DFT results

| crystal | symmetry | system | method | remark | result |
|---|---|---|---|---|---|
| Ruddlesden-Popper Ba2ZrO4 | No. 139 | point defect Ca_Zr, site fraction 1/5 | TM | - | net spin moment of the cell 2 μB; largest spin moment on one atom 0.295 μB |
| Rh | R-3m | (0001) surface, 6.5 Å film | DFT-r2SCAN | - | mean distance to the nearest neighbour 2.638 Å; distance between the film's outermost nuclei 4.266 Å; shortest distance between two atoms 2.638 Å |
| triclinic Ge3Si13 | No. 1 | point defect Al_Ge (site 1 of 2), site fraction 1/6 | DFT-r2SCAN | - | lattice constant a 5.493 Å; lattice constant b 6.727 Å; lattice constant c 10.26 Å; mean distance from the doped site to its 4 nearest neighbours 2.433 Å; change in volume per atom 0.525 % |
| rhombohedral Al4PSb3 | No. 160 | neutral point defect Sb_P, calculated in a cell of 32 atoms | DD-r²SCANH+SOC | - | calculated widest gap near the Fermi level 0.945 eV; calculated gap between filled and empty levels 0.945 eV |
| tetragonal Ba2Zn3In4Sn | No. 115 | neutral point defect Zn_In (site 2 of 3), calculated in a cell of 30 atoms | optB88-vdW | - | density of states within about 0.4 eV of the Fermi level 0.392 states/eV per atom |
| Y2CS | R-3m | neutral Cu interstitial, 28-atom cell | DFT-r2SCAN | - | largest shift of a host atom 0.227 Å |
| Zr3Ga3Al | - | thin film exposing the (100) face, thickness ≈ 10 Å, indices referred to the ordered cell | DFT-PBEsol | - | lattice constant a 3.939 Å; lattice constant b 13.30 Å; mean distance to the nearest neighbour 2.644 Å; height between the outermost atoms 9.400 Å |
| Zr2PS2 | R-3m | N substituting for S, 1 in 14 | DFT (LDA) | doubtful: it includes the strain energy of another functional's geometry | substitution energy 0.74 eV |
| trigonal K6O2Se | No. 162 | - | DFT-HSE06 | - | energy of formation -1.03 eV/atom |
| triclinic In6Al2P5As3 | No. 1 | point defect Fe_Al (next to 2 As and 2 P), site fraction 1/4 | r²SCAN+rVV10 | doubtful: it includes the strain energy of another functional's geometry | substitution energy 1.99 eV |
| monoclinic Sc6Co3As2P | No. 5 | - | DFT-r2SCAN | - | density of states within about 0.4 eV of the Fermi level 0.675 states/eV per atom; shear modulus (Hill average) 59.97 GPa; Young's modulus (Hill average) 152.7 GPa; energy of mixing from Sc2CoAs and Sc2CoP in the Amm2 structure 2.459 meV/atom; Poisson's ratio (Hill average) 0.273; longitudinal speed of sound in a polycrystal 6.141 km/s |
| TiTa2NbC4 | P4/mmm | neutral Ti-on-Ta antisite, 32-atom cell | optB88-vdW | - | density of states within about 0.4 eV of the Fermi level 0.324 states/eV per atom |
| monoclinic LaAs2(001) | No. 14 | 15.2 Å slab | DFT (LDA) | - | electron affinity 3.55 eV |
| hexagonal BaPdO3(11-20) | No. 186 | 11.3 Å slab | r²SCAN+rVV10 | - | ionization energy 5.00 eV |
| rhombohedral NbV2C2(11-20) | No. 166 | 10.5 Å slab | DFT-r2SCAN | - | work function 3.65 eV |
| hexagonal Ti6CuTe2 | No. 189 | - | SevenNet-0 (machine-learned potential) | - | elastic constant C44 42.08 GPa; Poisson's ratio (Hill average) 0.368; longitudinal speed of sound in a polycrystal 5.082 km/s; transverse speed of sound in a polycrystal 2.321 km/s; elastic Debye temperature 297.9 K |
| AlGaGe2Se2 | P2/m | - | r²SCAN+D3(BJ) | - | mean distance from Ga to its 4 nearest neighbours 2.479 Å; mean distance from Al to its 4 nearest neighbours 2.453 Å |
| monoclinic HfTiMo2N2 | No. 6 | - | r²SCAN+SOC | - | density of states within about 0.4 eV of the Fermi level 0.438 states/eV per atom |
| trigonal NaAcFeH6 | No. 156 | neutral point defect V_Na, 54-atom cell, chemical potentials of the pure elements | DFT-r2SCAN | doubtful | defect formation energy 1.66 eV |
| Ag2CuAl4 | Imm2 | (010) surface, 9.6 Å film | DFT-PBEsol | doubtful | density of states within about 0.2 eV of the Fermi level 0.391 states/eV per atom |
| PdTl2F6 | Fm-3m | (110) surface, 6.0 Å film | HSE03 | - | calculated smallest direct gap 3.663 eV |
| GdScO3 | Pnma | Rh substituting for Gd, 1 in 8 | DFT-HSE06 | - | calculated widest gap near the Fermi level 3.571 eV; calculated gap between filled and empty levels 3.571 eV; net spin moment of the cell 49 μB; largest spin moment on one atom 6.861 μB |
| tetragonal Co4Pt(110) | No. 87 | 4.0 Å slab | DFT-r2SCAN | - | density of states within about 0.2 eV of the Fermi level 0.745 states/eV per atom; spin polarisation near the Fermi level -71.11 %; largest spin moment on one atom 2.139 μB |
| tetragonal Be12W | No. 139 | neutral point defect V_W, calculated in a cell of 52 atoms | DFT-r2SCAN | - | density of states within about 0.4 eV of the Fermi level 0.156 states/eV per atom |